When tricarbonyl(2,3-dimethylbutadiene)ruthenium adsorbed on Ru(0001), with a quarter layer of O in hcp hollows (2×2) (1.01 nm² cell, gas at 10 Pa) is calculated with transition-state theory on optB88-vdW//r2SCAN+rVV10 (remark: not checked against measurements), the log10(equilibrium coverage) of the molecularly adsorbed species at 250 °C, as a fraction of sites and with reactions neglected is 0.0.

When H2O adsorbed on a full inhibitor layer of trimethoxy(propyl)silane (bound by Si(nPr)(OMe)3 + H* → SiC5H13O2* + CH4O; 2.0 per nm²) on a-TiO₂ with a surface OH coverage of 4.1 per nm² (surface cell area 1.46 nm², p = 10 Pa) is calculated with transition-state theory on r2SCAN+rVV10 (remark: this method missed its lab check on layers' densities and losses; one patch of a glass that a learned potential made; the reference surface relaxed to a lower form), the log10(equilibrium coverage) of the molecularly adsorbed species at 250 °C, as a fraction of sites and with reactions neglected is -3.7.

When MoO2Br2 adsorbed on a full inhibitor layer of aniline (bound by aniline + OH* → C6H6N* + H2O; 4.5 per nm²), less one molecule per cell, on a-Al₂O₃ with a surface OH coverage of 7.2 per nm² (surface cell area 1.11 nm², p = 10 Pa) is calculated with transition-state theory on HSE06-D3(BJ)//r2SCAN+rVV10 (remark: not checked against measurements; one patch of a glass that a learned potential made; the slab has a lower form; with estimated vibrations), the log10(equilibrium coverage) of the molecularly adsorbed species at 400 °C, as a fraction of sites and with reactions neglected is -7.1.

We ran transition-state theory on HSE06-D3(BJ)//r2SCAN+rVV10 on hexanethiol adsorbed on a-SiO₂ with a surface OH coverage of 4.1 per nm² (surface cell area 1.45 nm², p = 10 Pa) (remark: not checked against measurements; one patch of a glass that a learned potential made; the slab has a lower form) and found that its log10(equilibrium coverage) of the molecularly adsorbed species at 250 °C, as a fraction of sites and with reactions neglected is -3.5.

When tetrakis(dimethylamido)hafnium adsorbed on a full inhibitor layer of pivalic acid (bound by tBuCOOH + NH2* → C5H9O2* + NH3; 3.4 per nm²), less one molecule per cell, on amorphous Si₃N₄ with surface densities of 4.3 NH₂ and 4.3 NH per nm² (surface cell area 1.16 nm², p = 10 Pa) is calculated with transition-state theory on rev-vdW-DF2//r2SCAN+rVV10 (remark: not checked against measurements; one patch of a glass that a learned potential made; the slab has a lower form; with estimated vibrations), the log10(equilibrium coverage) of the molecularly adsorbed species at 250 °C, as a fraction of sites and with reactions neglected is -9.2.

We ran transition-state theory on optB88-vdW//r2SCAN+rVV10 on tetrakis(ethylmethylamido)hafnium adsorbed on a full inhibitor layer of trimethoxy(propyl)silane (bound by Si(nPr)(OMe)3 → SiC5H13O2* + CH2O* + ½ H2; 2.0 per nm²), less one molecule per cell, on bare W(110) (1.48 nm² cell, gas at 10 Pa) (remark: not checked against measurements; the reference layer relaxed to a lower form; with estimated vibrations) and found that its log10(equilibrium coverage) of the molecularly adsorbed species at 250 °C, as a fraction of sites and with reactions neglected is -2.2.

We ran transition-state theory on r2SCAN+rVV10 on MoOCl4 adsorbed on a full inhibitor layer of acetic acid (bound by AcOH → C2H3O* + O* + ½ H2; 3.9 per nm²), less one molecule per cell, on Mo (110), bare (surface cell area 1.54 nm², p = 10 Pa) (remark: not checked against measurements; with estimated vibrations) and found that its log10(equilibrium coverage) of the molecularly adsorbed species at 400 °C, as a fraction of sites and with reactions neglected is 0.0.

We ran transition-state theory on rev-vdW-DF2//r2SCAN+rVV10 on bis(cyclopentadienyl)ruthenium adsorbed on Pt (111), bare (surface cell area 1.07 nm², p = 10 Pa) (remark: this method missed its lab check on desorption; crowded by its periodic images; its electronic state is in doubt; the adsorbed molecule has a nearly broken bond) and found that its log10(equilibrium coverage) of the molecularly adsorbed species at 250 °C, as a fraction of sites and with reactions neglected is 0.0.

When HfCl4 adsorbed on bare WC(0001), ending in W (0.88 nm² cell, gas at 10 Pa) is calculated with transition-state theory on optB88-vdW//r2SCAN+rVV10 (remark: not checked against measurements; a lower, reacted state exists; the adsorbed molecule has a nearly broken bond), the log10(equilibrium coverage) of the molecularly adsorbed species at 250 °C, as a fraction of sites and with reactions neglected is 0.0.

When benzotriazole adsorbed on pristine TiN(100) (surface cell area 1.16 nm², p = 10 Pa) is calculated with transition-state theory on rev-vdW-DF2//r2SCAN+rVV10 (remark: not checked against measurements), the log10(equilibrium coverage) of the molecularly adsorbed species at 250 °C, as a fraction of sites and with reactions neglected is -1.8.

When tetrakis(dimethylamido)molybdenum adsorbed on Cu (111), bare (surface cell area 0.88 nm², p = 10 Pa) is calculated with transition-state theory on r2SCAN+rVV10 (remark: crowded by its periodic images), the log10(equilibrium coverage) of the molecularly adsorbed species at 250 °C, as a fraction of sites and with reactions neglected is -0.6.

We ran transition-state theory on rev-vdW-DF2//r2SCAN+rVV10 on Mo(CO)6 adsorbed on monoclinic ZrO₂(1̄11), hydroxylated (4.5 bridging OH per nm²) (surface cell area 1.33 nm², p = 10 Pa) (remark: not checked against measurements) and found that its log10(equilibrium coverage) of the molecularly adsorbed species at 250 °C, as a fraction of sites and with reactions neglected is -9.0.

We ran transition-state theory on rev-vdW-DF2//r2SCAN+rVV10 on tetrakis(dimethylamido)hafnium adsorbed on a full inhibitor layer of (diethylamino)trimethylsilane (bound by SiMe3(NEt2) + H* → SiC3H9* + C4H11N; 2.5 per nm²) on a-HfO₂ with a surface OH coverage of 6.7 per nm² (surface cell area 1.19 nm², p = 10 Pa) (remark: not checked against measurements; one patch of a glass that a learned potential made; with estimated vibrations) and found that its log10(equilibrium coverage) of the molecularly adsorbed species at 250 °C, as a fraction of sites and with reactions neglected is -9.1.

We ran transition-state theory on HSE06-D3(BJ)//r2SCAN+rVV10 on MoO2Cl2 adsorbed on a full inhibitor layer of aniline (bound by aniline + OH* → C6H6N* + H2O; 3.9 per nm²), less one molecule per cell, on a-Ta₂O₅ with a surface OH coverage of 4.7 per nm² (surface cell area 1.27 nm², p = 10 Pa) (remark: not checked against measurements; one patch of a glass that a learned potential made; the slab has a lower form; with estimated vibrations) and found that its log10(equilibrium coverage) of the molecularly adsorbed species at 400 °C, as a fraction of sites and with reactions neglected is -8.0.

We ran transition-state theory on ωB97M-V//r2SCAN+rVV10 on bis(cyclopentadienyl)ruthenium adsorbed on AlN(0001) fully covered by NH₂ and NH₃ in a 3:1 ratio, one per top Al site (surface cell area 1.00 nm², p = 10 Pa) (remark: not checked against measurements; the polar slab has an unscreened field) and found that its log10(equilibrium coverage) of the molecularly adsorbed species at 250 °C, as a fraction of sites and with reactions neglected is -6.9.

We ran transition-state theory on r2SCAN+rVV10 on H2O adsorbed on a full inhibitor layer of bis(dimethylamino)dimethylsilane (bound by SiMe2(NMe2)2 → SiC6H17N2* + ½ H2; 0.7 per nm²) on Co (0001), bare (surface cell area 1.47 nm², p = 10 Pa) (remark: this method missed its lab check on layers' densities and losses) and found that its log10(equilibrium coverage) of the molecularly adsorbed species at 250 °C, as a fraction of sites and with reactions neglected is -6.5.